Simulation summary

crystal; space group; system; method; remark; result
Zr3N4; R-3m; -; HSE06; -; net spin moment 0.0 Bohr magnetons per atom
NbK2SbO6; Fm-3m; -; G₀W₀@r2SCAN, with spin-orbit coupling where it matters, at 300 K; -; G0W0 electron density-of-states effective mass 0.80 m₀
WSi2O6; C2/c; -; r2SCAN+U, with HSE06's ε∞; -; "maximum zone-center phonon frequency with LO-TO splitting 1217 cm-1; static birefringence Δn(0) 0.48"
Fe2CoNi; P2/m; -; r²SCAN; -; volume per atom 11 Å³ per atom
ordered BeTe0.5Se0.5; I-42d; -; r2SCAN+rVV10; -; "mass density 4.75 g/cm3; ΔE vs. competing phases 27 meV atom⁻¹; cohesive energy (E_coh) 3.92 eV/atom"
Au2BaO4; I41/a; -; r²SCAN; -; enthalpy of formation -1.2 eV/atom
TiZrZn2N4 (12-1) surface; Pc; -; r²SCAN; may be polar; E_surf 1.4 J/m²
Bi2NiO6; Pbcn; -; r²SCAN; -; volume per atom 12 Å³ per atom
Hf5Si3; I4/mcm; -; r²SCAN; -; volume per atom 18 Å³ per atom
Al2WO6; P42/mnm; -; r2SCAN+U; -; compression modulus 242 GPa
SnBa4TeS4; P1; -; r2SCAN+rVV10; -; enthalpy of formation -1.9 eV/atom
Ti2Mg2KrF14; P-1; -; r²SCAN; -; net spin moment 0.0 Bohr magnetons per atom
PtGe2O6; P42/mnm; temperature: 300; Boltzmann equation in r2SCAN; -; "average lattice thermal conductivity at 300 K (r2SCAN) 35.9 W/mK; smallest eigenvalue of the κL tensor at 300 K (r2SCAN-BTE) 31.77 W/mK; lattice thermal conductivity anisotropy ratio κ_max/κ_min at 300 K (BTE, r2SCAN) 1.39; r2SCAN BTE mode-averaged phonon linewidth normalized by frequency at 300 K 0.69 %; ratio of coherence conductivity κc to total lattice thermal conductivity κL at 300 K (BTE with the r2SCAN functional) 1.19 %"
HfZrO; P31m; -; r²SCAN; -; theoretical electronic band gap 0.0 eV
Ge4AsTe4; Cm; -; HSE06; -; theoretical lowest direct bandgap 0.70 eV
ordered WSe0.5S1.5; P63/mmc; -; HSE06; -; theoretical electronic band gap 1.5 eV
ordered Na0.5Li0.5Sb; P21/c; -; r2SCAN+rVV10; -; "mass density 4.24 g/cm3; ΔE vs. competing phases 36 meV atom⁻¹; cohesive energy (E_coh) 2.51 eV/atom"
MgBeSi; P63/mmc; -; r²SCAN; -; "mass density 2.19 g/cm3; ΔE vs. competing phases 110 meV atom⁻¹; cohesive energy (E_coh) 3.38 eV/atom; DOS at the Fermi level 0.13 per eV per atom"
VTiSi4; F222; wavelength: 250, thickness: 10; PBEsol; -; "yellowness (b*) 3; chroma 3; solar absorptance of a flat surface 48 %; T_vis (daylight, 10 nm thick film) 19 %; hyperbolic bandwidth 0.00 eV; polarization contrast in reflectance at 250 nm 2 points"
Mo2VC2 (01-18) surface; R-3m; -; r²SCAN; -; E_surf 2.1 J/m²
Y2AgBiAl2Ti2O12; P1; -; MS2; -; enthalpy of formation -2.8 eV/atom
Ga12CdCs4Sb6P4; I-43m; -; HSE06; -; theoretical electronic band gap 1.4 eV
BeMgSiO4 (121) surface; Pnma; -; r²SCAN; -; E_surf 1.4 J/m²
Fe2YB2; I4/mmm; double counting: fixed, bands: r2scan, kelvin: 600; r2SCAN+DMFT at 600 K with a fixed double counting; -; "relative change in resistivity for a tenfold reduction in the assumed scattering rate 44 %; paramagnetic-state electron thermal conductivity at 600 K from dynamical mean-field theory 18.6 W/mK"
Ta2H3; Fdd2; (211) surface; r²SCAN; -; E_surf 1.0 J/m²
KGeNbO5; Pna21; -; r2SCAN+rVV10; -; net spin moment 0.0 Bohr magnetons per atom
AlBeF5; C2/c; -; a fit to the RPA's screening (on r2SCAN's bands); -; inverse screening length 1.51 Å⁻¹
NbYO4; I41/amd; -; derived from first-order quasi-harmonic phonons in HSE06 (with r2SCAN's k-mesh correction); -; abs(mean αL(300–1000 K) − 5 × 10⁻⁶/K) by HSE06 0.5 ppm/K
Ti4Hg2BiAgO12; Immm; -; r2SCAN+rVV10; -; "mass density 8.07 g/cm3; ΔE vs. competing phases 49 meV atom⁻¹; cohesive energy (E_coh) 5.32 eV/atom"
Al2NaKSb8; Pmn21; -; r2SCAN+rVV10; -; net spin moment 0.0 Bohr magnetons per atom
Sb2O(SO4)2; P41212; -; r²SCAN; -; "shear modulus μ 17 GPa; E-modulus 39 GPa"
Ti4O5N2; P-1; -; r²SCAN; -; net spin moment 0.0 Bohr magnetons per atom